rev-vdW-DF2 run on trigonal HfTe2 (hafnium(IV) telluride) (P-3m1), 2D sheet, 1 layer (remark: doubtful) finished: electron work function = 4.86 eV
MS2 run on FeB-type hafnium monosilicide, (010) face, 7.5 Å film finished: electron work function = 3.59 eV
DFT-PBE run on PtNiGe2 (Pmc21), (010) surface, 6.0 Å film finished: electron work function = 4.70 eV
DFT-PBEsol run on orthorhombic WMoSi4 (Cmme), (110) face, 5.9 Å film finished: electron work function = 4.91 eV
DFT-PBE run on orthorhombic TaNb3Ru4 (Cmmm), (010) face, 12.0 Å film finished: electron work function = 4.38 eV
DFT-PBEsol run on orthorhombic Ti2HfCN2 (Imm2), (010) face, 4.3 Å film finished: electron work function = 2.81 eV
DFT (LDA) run on RuIrO4 (Cmmm), (010) surface, 9.5 Å film finished: electron work function = 6.00 eV
DFT-PBE run on ZrTiTe4, 2D sheet finished: electron work function = 4.87 eV
DFT-PBE run on trigonal AuCuSb2 (P-3m1), (10-10) face, 11.1 Å film finished: electron work function = 4.29 eV
optB86b-vdW run on hexagonal WPb2 (P6222), (0001) face, 10.2 Å film finished: electron work function = 4.34 eV
DFT-PBE run on TiSi (titanium monosilicide), slab model of the (001) surface, about 10 Å thick, with C for the outermost Si finished: electron work function = 3.16 eV
DFT (LDA) run on cubic HfW (Pm-3m), (110) face, 11.6 Å film finished: electron work function = 4.55 eV
DFT (LDA) run on CdSiAs2 (R3m), (11-20) surface, 6.2 Å film finished: electron work function = 5.15 eV
PW91 run on Mo, (111) film, about 13 Å thick finished: electron work function = 4.02 eV
DFT-PBE run on hexagonal YNiAl (P-62m), (10-10) face, 18.1 Å film finished: electron work function = 3.03 eV
DFT (r2SCAN) run on hexagonal ZrTiN2 (P-6m2), (11-20) face, 4.6 Å film finished: electron work function = 3.58 eV
DFT-PBE run on D1a WNi4, (110) face, 8.0 Å film finished: electron work function = 4.40 eV
DFT (LDA) run on Hf2Ta3 (C2/m), (100) surface, 6.9 Å film finished: electron work function = 3.54 eV
DFT (LDA) run on ScB2 (scandium diboride), slab model of the (11-20) surface, about 11 Å thick finished: electron work function = 3.93 eV
DFT (r2SCAN) run on tetragonal YTiSi (P4/nmm), (100) face, 4.0 Å film finished: electron work function = 3.17 eV
DFT-PBEsol run on orthorhombic FeSbAs (Pmn21), (100) face, 4.6 Å film (remark: doubtful) finished: electron work function = 4.34 eV
DFT (LDA) run on orthorhombic PtNiSi2 (Pmc21), (010) face, 11.6 Å film finished: electron work function = 4.78 eV
DFT-PBEsol run on cubic LiPdAgIn (F-43m), (110) face, 6.8 Å film finished: electron work function = 4.26 eV
DFT-PBE run on orthorhombic HfPdSi (Pnma), (010) face, 5.8 Å film finished: electron work function = 4.07 eV